Crystal	Symmetry	System	Method	Remark	Result
Ca4YSe5	I4/m	Cl substituting for Se (next to 4 Ca and 2 Y), 1 in 15	DFT (PBEsol)	-	density of states within about 0.4 eV of the Fermi level 0.272 states/eV per atom
Ti2Pd3Te8Se2	P3m1	-	v2-sregTM	-	density of states within about 0.4 eV of the Fermi level 0.595 states/eV per atom
MgMoF6	R-3	neutral vacant magnesium site (Va_Mg), cell size N_atoms = 32	MGGAC	-	density of states within about 0.4 eV of the Fermi level 0.387 states/eV per atom; spin polarisation near the Fermi level 99.92 %; net spin moment of the cell 6.001 μB; largest spin moment on one atom 1.895 μB
Hf8C4N	R-3m	hafnium-site zirconium (Zr_Hf) (3-fold site), 1/16 substitution	hybrid DFT (HSE06)	-	density of states within about 0.4 eV of the Fermi level 0.269 states/eV per atom
Ni7Zn	Fm-3m	Fe substituting for Ni (next to 12 Ni), 1 in 28	DFT (r2SCAN)	-	density of states within about 0.4 eV of the Fermi level 0.912 states/eV per atom; spin polarisation near the Fermi level -62.67 %; net spin moment of the cell 19.15 μB; largest spin moment on one atom 3.141 μB
Ag2Cu3	P42/m	neutral vacant copper site (Va_Cu) (next to 4 Ag and 8 Cu), cell size N_atoms = 30	r2SCAN+D3(BJ)	-	density of states within about 0.4 eV of the Fermi level 0.276 states/eV per atom
Ca2Zn7Cu5Ge4	Fmm2	-	DFT (PBEsol)	-	density of states within about 0.4 eV of the Fermi level 0.283 states/eV per atom; highest zone-centre vibration of the computed cell 249.6 cm⁻¹; energy of mixing from CaCu6Ge2 and CaZn6Ge2 in the P4/mmm structure -35.64 meV/atom
GeSi7C7Sn	R3m	As substituting for C (site 4 of 7), 3.57% As	DFT (PBEsol)	-	density of states within about 0.4 eV of the Fermi level 0.125 states/eV per atom
Ti2Ta2Ru3Cu	R3m	copper-site nickel (Ni_Cu), 1/4 substitution	DFT (r2SCAN)	-	density of states within about 0.4 eV of the Fermi level 0.618 states/eV per atom
Co2AuSi4	R-3m	silicon-site gallium (Ga_Si) (10-fold site), 1/16 substitution	hybrid DFT (HSE06)	-	density of states within about 0.4 eV of the Fermi level 0.275 states/eV per atom
Zr5Sb3	P63/mcm	neutral interstitial antimony (Sb_i), cell size N_atoms = 48	HSEsol	-	density of states within about 0.4 eV of the Fermi level 0.610 states/eV per atom
TiNbMoGa	P4mm	neutral titanium-on-niobium antisite (Ti_Nb), cell size N_atoms = 32	DFT (PBEsol)	-	density of states within about 0.4 eV of the Fermi level 0.542 states/eV per atom
U3As4	I-43d	neutral vacant uranium site (Va_U), cell size N_atoms = 28	DFT-LDA	-	density of states within about 0.4 eV of the Fermi level 2.159 states/eV per atom; spin polarisation near the Fermi level 65.34 %; net spin moment of the cell 17.67 μB; largest spin moment on one atom 1.553 μB
Ni3Si	Pm-3m	In substituting for Ni, 1 in 24	AM05	-	density of states within about 0.4 eV of the Fermi level 0.500 states/eV per atom
V3Ni5	Pbam	vanadium-site niobium (Nb_V) (next to 8 Ni and 4 V), 1/12 substitution	DFT (r2SCAN)	-	density of states within about 0.4 eV of the Fermi level 0.979 states/eV per atom
Mo2RhPt	P4/mmm	-	hybrid DFT (HSE06)	-	density of states within about 0.4 eV of the Fermi level 0.500 states/eV per atom
MnCo2InN	P2/m	-	DFT-LDA	not the ground state	density of states within about 0.4 eV of the Fermi level 1.162 states/eV per atom; spin polarisation near the Fermi level -24.53 %; largest spin moment on one atom 2.048 μB
Mg3Cu2Zn2P4	P-3m1	-	DFT-LDA	-	density of states within about 0.4 eV of the Fermi level 0.076 states/eV per atom
La2Y3ScTe6	P-1	-	DFT (r2SCAN)	-	density of states within about 0.4 eV of the Fermi level 0.686 states/eV per atom
Ti3Nb2CN4	C2/m	titanium-site hafnium (Hf_Ti) (next to 2 C and 4 N), Hf doping level: 16.7%	DFT (PBEsol)	doubtful: the cells may differ in a second way, such as a distortion that only some of them made, so their differences needn't come from the stated change	density of states within about 0.4 eV of the Fermi level 0.365 states/eV per atom
MgGa12	Im-3	-	WC	-	density of states within about 0.4 eV of the Fermi level 0.372 states/eV per atom
Mn2Fe2Co	I4/mmm	neutral interstitial boron atom (B_i), cell size N_atoms = 25	vdW-DF2	-	density of states within about 0.4 eV of the Fermi level 1.319 states/eV per atom; spin polarisation near the Fermi level 9.23 %; net spin moment of the cell 39.71 μB; largest spin moment on one atom 2.453 μB
Ba2Sn2Sb3	P-1	neutral Sn-on-Sb antisite (site 2 of 3), 28-atom cell	optB88-vdW	-	density of states within about 0.4 eV of the Fermi level 0.327 states/eV per atom
Sr3Ti2O6	I4/mmm	-	TM	-	density of states within about 0.4 eV of the Fermi level 0.353 states/eV per atom